Calculated properties

A hydroxyl's H at interstitial H (charge -1; with two electrons trapped on metals) in non-crystalline InGaZnO₄ formed by cooling at 3 kelvin per picosecond was studied in DFT-r2SCAN (remark: such values missed their lab check, which had only other elements; a learned potential made the glass; some sites may ionize in a larger cell; some sites aren't minima in HSE06; most sites include a lasting rearrangement of the glass; most sites are probably less stable than at charge +1), where its average absolute value of C_Q(²H) across the 4 O–H sites whose O has 1 In and 1 Ga bonded neighbors equals 0.270 MHz, its average absolute value of C_Q(²H) across the 3 O–H sites whose O has 1 In and 1 Zn bonded neighbors equals 0.272 MHz and its average absolute value of C_Q(²H) across the 3 O–H sites whose O has 1 In and 2 Zn bonded neighbors equals 0.212 MHz.